Calculated properties

When Sc5Si3 (P6_3/mcm) is calculated with r²SCAN, the near-Fermi-level density of states (DOS, window half-width ≈ 0.4 eV) is 0.605 states/eV per atom.
When the (001) surface of Cr4SnS8 (F-43m) (15.0 Å slab) is calculated with HSEsol, the net spin moment is 0.92 Bohr magnetons per atom.
When the (100) surface of MgAg2GeS4 (I-4) (5.6 Å slab) is calculated with HISS, the calculated band gap is 3.33 eV.
When Ag3Cu (P4/nmm) is calculated with mBEEF, the near-Fermi-level density of states (DOS, window half-width ≈ 0.2 eV) is 0.273 states/eV per atom.
When a neutral Al-on-In antisite defect (5-fold site) in ordered In1.5Al0.5O3 (P-6m2) (30 atoms per supercell, pure elements as reference) is calculated with SevenNet-0 (machine-learned potential), the formation energy is -4.30 eV.
When ordered Sr0.5Ca0.5O2 (C2/m) is calculated with SevenNet-0+D3(BJ) (machine-learned potential), the V/N is 13.9 Å³/atom.
We ran WC on the (110) surface of LiMgN (F-43m) (8.8 Å film) (remark: doubtful: it includes the strain energy of another functional's geometry) and found that its surface energy is 1.44 J/m^2.
We ran PBEsol on In substituting for Ge (next to 2 Ge, 3 Si, 3 Ti and 2 Zr) in ZrTi3Ge3Si5 (P2) (1 in 9) and found that its near-Fermi-level density of states (DOS, window half-width ≈ 0.4 eV) is 0.402 states/eV per atom.
When the (100) surface of Ti2Pt3Zn (C2/m) (8.2 Å slab) is calculated with PBEsol, the electron work function is 4.24 eV.
When the (100) surface of MgNiP (P4/nmm) (7.5 Å film) is calculated with PBEsol, the surface energy is 1.20 J/m^2.
We ran MACE-MPA-0 (machine-learned potential) on a neutral Nb vacancy in TaNbCo4 (P-6m2) (36-atom cell, from the pure elements) and found that its formation energy is 2.58 eV.
When the (10-10) surface of In5Bi (R32) (9.9 Å slab) is calculated with HSE06, the calculated band gap is 0.00 eV.
We ran HISS on the (101) surface of BeAg2I4 (I-42m) (16.7 Å slab) and found that its EA is 2.90 eV.
When a slab model of the (111) surface of TaH2 (roughly 10 Å in thickness, outermost H sites occupied by Cl) is calculated with PBEsol, the calculated band gap is 0.00 eV.
When tetragonal YNbO4 (I41/a) is calculated with LDA (remark: doubtful: it includes the strain energy of another functional's geometry), the formation enthalpy is -3.58 eV atom⁻¹.
We ran PBEsol on RbCdInI5Br (P1) and found that its orientationally averaged electronic relative permittivity εr,∞ is 4.024 and its long-wavelength refractive index n∞ averaged over polarisation directions is 2.006.
When TiIrGe (P-62m) is calculated with PET-MAD-S 1.6 (machine-learned potential), the G_Hill is 74.73 GPa, the Hill Young's modulus EH is 196.6 GPa, the elastic tensor component C11 is 310.7 GPa, the elastic tensor component C12 is 120.7 GPa, the elastic tensor component C13 is 123.1 GPa and the elastic tensor component C33 is 251.9 GPa.
When the (001) surface of SrMgGe (Pnma) (12.7 Å slab) is calculated with r²SCAN, the EA is 2.13 eV.
We ran PBEsol on Zr2IrPtSi2 (Pmn2_1) and found that its near-Fermi-level density of states (DOS, window half-width ≈ 0.4 eV) is 0.485 states/eV per atom, its G_Hill is 116.3 GPa, its Hill Young's modulus EH is 294.5 GPa, its Poisson's ratio (Hill) is 0.266, its vL (polycrystal) is 5.787 km/s and its S-wave velocity of the polycrystalline material is 3.267 km/s.
We ran r²SCAN on the (001) surface of perovskite YbVO3 (10.3 Å slab) and found that its electron work function is 3.21 eV.
We ran HSEsol on the (100) surface of Ta2Mo (C2/m) (16.0 Å slab) and found that its calculated band gap is 0.00 eV.
We ran HSE06 on the (110) surface of Hf3Mn2Pd (P4/mmm) (6.7 Å slab) and found that its electron work function is 3.97 eV.
We ran PBEsol on a P dopant on a N site (site 2 of 3) in Nb2Mo2CN3 (P2/m) (1 out of 12) and found that its substitutional energy is 3.53 eV.
We ran LDA on the (110) surface of Ge2STe (P21/m) (16.4 Å film) (remark: doubtful: it includes the strain energy of another functional's geometry) and found that its surface energy is 0.43 J/m^2.
We ran PBEsol on Ti5Ni3 (P4/mmm) and found that its elastic tensor component C33 is 175.2 GPa, its elastic tensor component C44 is 73.13 GPa, its Poisson's ratio (Hill) is 0.359, its vL (polycrystal) is 5.948 km/s, its S-wave velocity of the polycrystalline material is 2.791 km/s and its Debye temperature derived from elastic moduli is 388.9 K.
When a neutral Cd-site vacancy in Mg4CdZnSe6 (P2/m) (48 atoms per supercell, pure elements as reference) is calculated with HSE06 (remark: doubtful: it includes the strain energy of another functional's geometry), the formation energy is 3.48 eV.
When the (100) surface of InB4Sb5 (Imm2) (3.7 Å slab) is calculated with HSE12, the calculated band gap is 1.78 eV.
When a Nb dopant on a Ge site in orthorhombic GeS (1 out of 16) is calculated with EV93, the total magnetic moment per cell is 3.002 μB and the largest local magnetic moment (spin contribution) is 1.834 μB.
We ran PBE0 on a neutral Sn interstitial in MgZnSn3O8 (Cm) (26-atom cell) and found that its calculated widest gap in the density of states around EF is 2.761 eV and its calculated gap between the highest occupied and lowest unoccupied levels is 2.761 eV.
We ran HISS on the (100) surface of In3BiTe4 (I4/mmm) (12.5 Å slab) (remark: doubtful: it includes the strain energy of another functional's geometry) and found that its surface energy is 0.23 J/m^2.
When Ti6ZnBi (Pm-3) is calculated with OFR2, the near-Fermi-level density of states (DOS, window half-width ≈ 0.4 eV) is 1.386 states/eV per atom.
When a neutral Sn-site vacancy in La3Rh2PtSn3 (P31m) (periodic cell with 27 atoms) is calculated with WC, the near-Fermi-level density of states (DOS, window half-width ≈ 0.4 eV) is 0.580 states/eV per atom.